DFT results

compound; space group; case; measured; functional; remark; result
LaAgO3; Ama2; -; -; optB88-vdW; -; hole mass (harmonic mean over directions) 2.579 m_e
FrNa2Ag3Sb2; R-3m; -; -; r2SCAN; doubtful: it relaxed to a cell whose proportions differ from the given one's by over 8%; hole mass (harmonic mean over directions) 0.247 m_e
Ag2TeCl6; R3; R3 order with 33% unlike pairs; -; r²SCAN+D3(BJ); -; hole mass (harmonic mean over directions) 1.253 m_e
Ga4SnS7; Pc; -2% biaxial strain in the (001) plane; -; r2SCAN; -; "hole mass (harmonic mean over directions) 1.223 m_e; energy relative to the unstrained cell 6.165 meV/atom; mean in-plane stress, positive in tension -2.024 GPa"
InSeI; P3m1; -; -; HSE06+D3; doubtful; hole mass (harmonic mean over directions) 1.119 m_e
LiSrTeF; P4/nmm; -; -; mBEEF; doubtful; hole mass (harmonic mean over directions) 0.724 m_e
Ir2As3N; P21; -; -; r2SCAN; doubtful; hole mass (harmonic mean over directions) 0.628 m_e
Sc4CaSrO8; Amm2; on the lattice of SrCaY4O8; -; r2SCAN; -; hole mass (harmonic mean over directions) 1.446 m_e
RbBr (rubidium bromide); R3m; -; -; LDA; -; hole mass (harmonic mean over directions) 1.152 m_e
TiBaS4; C2/c; +2% biaxial strain in the (100) plane, other dimensions held; -; WC; doubtful; hole mass (harmonic mean over directions) 1.181 m_e
InSeBr (indium selenide bromide); P2_1/m; -; -; r²SCAN+D3(BJ); -; "hole mass (harmonic mean over directions) 1.071 m_e; energy relative to the P63mc structure 9.43 meV/atom"
ordered Zr0.75Ti0.25O2; I-42m; +0.8% biaxial strain in the (001) plane; -; r2SCAN; doubtful; hole mass (harmonic mean over directions) 1.741 m_e
C14H16Cl2N2O6; P-1; +1.2% biaxial strain in the (100) plane; -; r²SCAN+D3(BJ); doubtful; hole mass (harmonic mean over directions) 4.458 m_e
R-niobium pentoxide; C2/m; -1.5% biaxial strain in the (100) plane; -; r²SCAN+rVV10; -; "hole mass (harmonic mean over directions) 1.875 m_e; energy relative to the unstrained cell 4.985 meV/atom; mean in-plane stress, positive in tension -3.987 GPa"
ordered Ta1.5Nb0.5O5; Cm; -; -; TM; doubtful; hole mass (harmonic mean over directions) 2.099 m_e
C14H12N2O4; P-1; -; -; r2SCAN; doubtful; hole mass (harmonic mean over directions) 3.736 m_e
C10H12N2; P2_1/c; at 2 GPa; -; r²SCAN+rVV10; -; hole mass (harmonic mean over directions) 1.441 m_e
SbPbF7; P-1; -; -; rVV10; doubtful; hole mass (harmonic mean over directions) 3.258 m_e
AlGaInTe3; Cm; +2.4% biaxial strain in the (001) plane; -; r²SCAN+D3(BJ); -; "hole mass (harmonic mean over directions) 0.762 m_e; energy relative to the unstrained cell 5.753 meV/atom; mean in-plane stress, positive in tension 1.118 GPa"
C18F12; C2/c; -; -; LDA; -; hole mass (harmonic mean over directions) 5.942 m_e
MnLi2SiTe4; I-42m; on the lattice of MgLi2SiTe4; -; HSE06; -; "hole mass (harmonic mean over directions) 0.413 m_e; largest spin moment on one atom 4.472 μB"
MgSiN2; Cm; -; -; PBEsol; doubtful; hole mass (harmonic mean over directions) 1.286 m_e
ZrK2I4Br2; I4/m; -; -; LDA; -; hole mass (harmonic mean over directions) 0.538 m_e
SrTa2O6 (strontium metatantalate); P-31m; +2.4% biaxial strain in the (10-10) plane, other dimensions held; -; r2SCAN; doubtful; hole mass (harmonic mean over directions) 4.371 m_e
YSiTe3; P-31m; -; -; r²SCAN+D3(BJ); doubtful; hole mass (harmonic mean over directions) 0.411 m_e
ordered Si0.5Ge0.5; P-6m2; +0.75% biaxial strain in the (10-10) plane; -; r2SCAN; -; "hole mass (harmonic mean over directions) 0.187 m_e; energy relative to the unstrained cell 1.361 meV/atom; mean in-plane stress, positive in tension 1.467 GPa"
NbTaK2O6; Cm; -; -; WC; doubtful; hole mass (harmonic mean over directions) 1.674 m_e
Zn5SeTe4; I-4; -; -; PBEsol; -; "hole mass (harmonic mean over directions) 0.190 m_e; shear modulus (Hill average) 24.99 GPa; Young's modulus (Hill average) 64.83 GPa; elastic constant C11 81.21 GPa; elastic constant C12 36.49 GPa"
Si (silicon); C2/m; +2.4% biaxial strain in the (010) plane; unstrained Si (diamond, Fd-3m): hole mass = 0.52 m_e (300 K); GFN1-xTB (tight binding); -; "hole mass (harmonic mean over directions) 0.378 m_e; energy relative to the unstrained cell 11.65 meV/atom; mean in-plane stress, positive in tension 3.239 GPa"
PbTa2O6 (lead metatantalate); P4/mmm; -; -; optB88-vdW; doubtful; hole mass (harmonic mean over directions) 1.310 m_e
Li3TaO4 (lithium orthotantalate); Pmn2_1; at 7.5 GPa; -; LDA; -; hole mass (harmonic mean over directions) 2.078 m_e
zinc-blende CdS; F-43m; +1.5% shear strain between [110] and [001]; unstrained CdS (P63mc): hole mass = 0.8 m_e (300 K); TASK; -; hole mass (harmonic mean over directions) 0.441 m_e